Compound, Case, Method, Hirshfeld charge on the Pb atom [e], Hirshfeld charge on each I atom [e], Hirshfeld spin population on the Pb atom, Hirshfeld spin population on each I atom
gaseous PbI2⁺, "doublet, rearranged, cation of: lead diiodide", ωB97X-D3(BJ), 0.73, 0.14, 0.00, 0.50